Calculated properties

According to dielectric-dependent PBE0, Ga$_{2}$O$_{3}$ on a GaN substrate (remark: a learned potential made the glass) has a calculated electronic band gap of the insulating layer of 4.69 eV.
At the dielectric-dependent PBE0 level, amorphous Si0.5Y0.5O1.5N0.17 on 4H-SiC (remark: a learned potential made the glass) shows a calculated electronic band gap of the insulating layer of 6.51 eV.
At the dielectric-dependent PBE0 level, Si$_{x}$Ti$_{1-x}$O$_{2}$ (x = 0.8) on a GaN substrate (remark: a learned potential made the glass) shows a calculated electronic band gap of the insulating layer of 7.76 eV.